Within GGA-PBEsol, HfTiMoPd in P4mm, #99 is found to have a density of electronic states g(E) within roughly 0.2 eV on either side of the Fermi level of 0.653 states/eV per atom, an avg. Fermi velocity v_F of 3.690 10⁵ m/s, a Voigt–Reuss–Hill shear modulus of 60.41 GPa, an E_VRH of 162.4 GPa, an elastic tensor component C11 of 269.0 GPa and an elastic tensor component C12 of 134.8 GPa.